DFT results

r²SCAN gives 2H-LiNbS2 (at 600 K) a cubic-to-harmonic force ratio in percent at classical thermal displacements of 20, a 100 × τ_4ph⁻¹/τ_total⁻¹ for heat-carrying modes of 13 and a 100 × κC/(κP + κC) of 4. r²SCAN gives BK2LiO3 in C2, no. 5 (at 300 K) a cubic-to-harmonic force ratio in percent at classical thermal displacements of 17, a 100 × τ_4ph⁻¹/τ_total⁻¹ for heat-carrying modes of 26 and a 100 × κC/(κP + κC) of 43. r²SCAN gives Al2H3O9P3 in P6_3/m, no. 176 (at 300 K) a cubic-to-harmonic force ratio in percent at classical thermal displacements of 13, a 100 × τ_4ph⁻¹/τ_total⁻¹ for heat-carrying modes of 16 and a 100 × κC/(κP + κC) of 6. r²SCAN+U predicts that Al4B2CoO10 in P2_1/c, no. 14 (at 600 K) has a cubic-to-harmonic force ratio in percent at classical thermal displacements of 15, a 100 × τ_4ph⁻¹/τ_total⁻¹ for heat-carrying modes of 7 and a 100 × κC/(κP + κC) of 20.